Calculated properties

With rev-vdW-DF2//r²SCAN+rVV10, we obtain for the reaction Ru(EtCp)(NC4H4) → C11H12NRu* + H* (by C-H scission; Ru(EtCp)(NC4H4) = (ethylcyclopentadienyl)(pyrrolyl)ruthenium) at a full inhibitor layer of butanethiol (bound by BuSH → C4H9S* + ½ H2; 5.7 per nm²), less one molecule per cell, on bare Ru(0001) (1.57 nm² cell) (remark: not checked against measurements; an unconfirmed saddle) a ΔE_TS (vs. separated reactants) of 0.89 eV, a transition-state energy relative to the adsorbed state of 1.46 eV and a transition-state destabilization by the inhibitor (positive if raised), inhibited minus uninhibited surface at their respective best sites of 3.96 eV.

Calculations on the reaction O-[C5H13O2Si]* + MoO2Cl2 → O-MoOCl2(O[C5H13O2Si])* at a full inhibitor layer of trimethoxy(propyl)silane (bound by Si(nPr)(OMe)3 + H* → SiC5H13O2* + CH4O; 2.5 per nm²) on amorphous HfO2 with 6.7 OH per nm² (1.19 nm² cell) with HSE06-D3(BJ)//r²SCAN+rVV10 (remark: not checked against measurements; an unconfirmed saddle; one patch of a glass that a learned potential made) yield a ΔE_TS (vs. separated reactants) of 0.68 eV and a transition-state energy relative to the adsorbed state of 1.17 eV.

Calculations on the reaction Ru(tmm)(CO)3 → Ru(tmm)(CO)2* + CO (Ru(tmm)(CO)3 = tricarbonyl(trimethylenemethane)ruthenium) at a full inhibitor layer of tris(dimethylamino)(methyl)silane (bound by SiMe(NMe2)3 + H* → SiC5H15N2* + C2H7N; 0.7 per nm²) on methylated amorphous SiO2 with 2.8 Si-CH3/nm² and 1.4 OH/nm² (model of SiOCH) (surface cell area 1.45 nm²) with HSE06-D3(BJ)//r²SCAN+rVV10 (remark: not checked against measurements; one patch of a glass that a learned potential made; the slab may have a lower form) yield a ΔE_TS (vs. separated reactants) of 1.31 eV, a transition-state energy relative to the adsorbed state of 1.95 eV, a transition-state destabilization by the inhibitor (positive if raised), inhibited minus uninhibited surface at their respective best sites of 0.16 eV, a reaction energy with the products still adsorbed, referenced to the separated reactants of 1.06 eV and an energy of the separated products relative to the separated reactants of 1.34 eV.

With rev-vdW-DF2//r²SCAN+rVV10, we obtain for the reaction Hf(NEtMe)4 → Hf(NEtMe)3* + NEtMe* (Hf(NEtMe)4 = tetrakis(ethylmethylamido)hafnium) at a full inhibitor layer of (dimethylamino)trimethylsilane (bound by SiMe3(NMe2) → SiC5H14N* + ½ H2; 2.0 per nm²) on bare tungsten(110) (surface cell area 1.48 nm²) (remark: not checked against measurements; the inhibitors move aside, over an unknown barrier) a ΔE_TS (vs. separated reactants) of 1.80 eV, a transition-state destabilization by the inhibitor (positive if raised), inhibited minus uninhibited surface at their respective best sites of 4.50 eV and a reaction energy with the products still adsorbed, referenced to the separated reactants of 0.92 eV.

With r²SCAN+rVV10, we obtain for the reaction MoOF4 → MoOF3* + F* at a full inhibitor layer of aniline (bound by aniline + OH* → C6H6N* + H2O; 4.5 per nm²) on amorphous Al2O3 with 7.2 OH per nm² (1.11 nm² cell) (remark: not checked against measurements; from a constrained structure, not a true saddle; one patch of a glass that a learned potential made; the slab has a lower form; the top may be a constrained point on the way into the layer) a ΔE_TS (vs. separated reactants) of 0.57 eV and a transition-state destabilization by the inhibitor (positive if raised), inhibited minus uninhibited surface at their respective best sites of 1.26 eV.

With rev-vdW-DF2//r²SCAN+rVV10, we obtain for the reaction N-H* + Ru(EtCp)2 → N-Ru(EtCp)* + EtCpH (Ru(EtCp)2 = bis(ethylcyclopentadienyl)ruthenium) at a full inhibitor layer of benzotriazole (bound by benzotriazole + NH2* → C6H4N3* + NH3; 3.4 per nm²), less one molecule per cell, on amorphous Si3N4 with 4.3 NH2 and 4.3 NH per nm² (1.16 nm² cell) (remark: not checked against measurements; its edge-sharing tetrahedra may be unusually reactive; one patch of a glass that a learned potential made; the slab has a lower form) a ΔE_TS (vs. separated reactants) of 2.00 eV, a transition-state energy relative to the adsorbed state of 2.94 eV, a transition-state destabilization by the inhibitor (positive if raised), inhibited minus uninhibited surface at their respective best sites of 0.38 eV, a reaction energy with the products still adsorbed, referenced to the separated reactants of 1.14 eV and an energy of the separated products relative to the separated reactants of 1.93 eV.